In3P2Sb (space group Cmc21), (110) surface, 4.2 Å film | HSE06 | ionization energy 5.77 eV
Ca2MgPAs (space group Cmc21) | r2SCAN | electron effective mass m* 0.38 m_0
SnGe2SeTe2(010) (space group Cm), 6.3 Å film | optB86b-vdW (remark: doubtful: it includes the strain energy of another functional's geometry) | E_surf 0.51 J/m²
Ba2Pd3In (space group R-3m), neutral Pd on the In site (PdIn), 24-atom cell, from the pure elements | r2SCAN | E_form -0.42 eV
SnZnO2 (space group P-1) | PBEsol | unit-cell parameter a 3.411 Å | lattice parameter b 8.048 Å | c 9.042 Å | D_calc 6.027 g cm⁻³ | average nearest-neighbor distance ⟨dNN⟩ 2.008 Å | shortest interatomic distance 1.918 Å
Ti4Nb2CN5(100) (space group C2/m), 9.1 Å film | r2SCAN+D3(BJ) | workfunction 3.08 eV
Ba3Ta4O12 (space group Im-3m) | HSE06 | formation energy from the elements -3.01 eV atom⁻¹
Al7NAs6 (space group R3), neutral native As interstitial (As_i), 42-atom cell | HSE06 | calculated largest gap near EF 0.654 eV | calculated HOMO-LUMO energy gap ΔEHL 0.654 eV | total spin magnetic moment of the cell 1 μ_B | highest spin magnetic moment among all atomic sites 0.114 μ_B
MgBiO3 (space group R3), Be-on-Mg substitution (BeMg) (site 1 of 2), 1 in 8 | HSE06 (remark: doubtful: it includes the strain energy of another functional's geometry) | substitution energy E_sub 1.82 eV
Cu15In4 (space group P4/mmm), Pb-on-In substitution (PbIn) (site 1 of 2), 25% Pb | rVV10 | density of states within about 0.4 eV of the Fermi energy 0.318 states/eV per atom
L21 TiRu2Ge(110), 10.6 Å film | LDA (remark: doubtful: it includes the strain energy of another functional's geometry) | E_surf 2.64 J/m²
Ti3MoRuCo (space group P4mm), neutral vacant Ru site (VRu), 24-atom cell, from the pure elements | PBEsol | E_form 3.12 eV
RuO2 (space group Pa-3), N-on-O substitution (NO), 1 in 32 | r2SCAN | unit-cell parameter a 4.840 Å | average of the 3 shortest interatomic distances from the doping site 1.920 Å | volumetric strain based on volume per atom 0.112 %
Al2Se3 (space group P3m1), neutral native Al interstitial (Al_i), 45-atom cell, Se-rich | PBEsol+D3 (remark: doubtful: it includes the strain energy of another functional's geometry) | E_form 3.91 eV
TiIrAl2(100) (space group I-4m2), 9.7 Å film | r2SCAN | E_surf 1.98 J/m²
AgHS (space group Aem2), two-dimensional (2D) nanosheet, 1 layer | evGW0@r2SCAN | calculated bandgap energy 4.05 eV
KAuCl2(010) (space group C2/m), 14.8 Å film | r2SCAN+SOC | CBM depth below vacuum 2.30 eV
1T-PdTe2, Ir-on-Pd substitution (IrPd), 1 in 9 | PBEsol | density of states within about 0.4 eV of the Fermi energy 0.416 states/eV per atom
Ti3TaNb (space group C2/m), (110) surface, 6.4 Å film | HSE06 | calculated bandgap energy 0.00 eV
Sc5Al3(100) (space group I4/mmm), 4.3 Å film | LDA | calculated bandgap energy 0.00 eV
Sm2S3 (space group Pnma) | PBEsol | density of states within about 0.4 eV of the Fermi energy 2.832 states/eV per atom | spin polarization around the Fermi energy 95.69 % | highest spin magnetic moment among all atomic sites 5.256 μ_B
Hf2TiTaN (space group P4/mmm), neutral Hf on the Ta site (HfTa), 30-atom cell, from the pure elements | r2SCAN | E_form 0.06 eV
ZrMoN2 (space group R-3), neutral vacant Mo site (VMo) (site 2 of 2), 48-atom cell | r2SCAN (remark: doubtful: a reported test of magnetic order or of stability may not show what is said of it) | maximum atomic displacement in the host lattice 0.318 Å
NbPd4 (space group I4/m), (100) surface, 12.5 Å film | WC | workfunction 4.27 eV
ScHfZr6 (space group Amm2), Ti-on-Hf substitution (TiHf), 1 in 4 | PBEsol | substitution energy E_sub 0.21 eV
α-Ti (space group P63/mmc) | BEEF-vdW | density of states within about 0.4 eV of the Fermi energy 1.360 states/eV per atom
ZrInSb2(010) (space group Amm2), 7.9 Å film | HSE06 (remark: doubtful: it includes the strain energy of another functional's geometry) | E_surf 0.85 J/m²
Cu3Nb2O8 (space group P-1), Be-on-Cu substitution (BeCu) (site 1 of 2), 1 in 6 | HSE06 (remark: not the ground state) | calculated HOMO-LUMO energy gap ΔEHL 2.845 eV | total spin magnetic moment of the cell 5 μ_B | highest spin magnetic moment among all atomic sites 0.756 μ_B
La4Au3Ag (space group Pm), Ba-on-La substitution (BaLa) (site 4 of 4), 1 in 16 | r2SCAN | density of states within about 0.4 eV of the Fermi energy 0.832 states/eV per atom
PtNi2Ag3O6(010) (space group C2/m), 13.5 Å film | PET-OMat-S (machine-learned potential) | E_surf 0.82 J/m²
PbCd4Te5 (space group Imm2) | LDA (remark: doubtful: it includes the strain energy of another functional's geometry) | formation energy from the elements -0.26 eV atom⁻¹
Mg2BN2Br, thin (010)-oriented layer, about 10 Å thick, with Al for the outermost B | HISS | calculated minimum direct band gap 3.427 eV